Calculated properties

formula & space group & method & DOS near E_F (about ±0.2 eV) [states/eV per atom] & average Fermi velocity [10⁵ m/s] & spin polarisation near the Fermi level [%] & maximum spin magnetic moment on a single atom [μ_B] & direction-averaged Drude plasma frequency [eV] & in-plane Drude plasma frequency [eV] \\
\hline
CoPdGe & P3m1 & GGA-PBE & 0.876 & 2.820 & -32.97 & 1.092 & 4.372 & 4.468 \\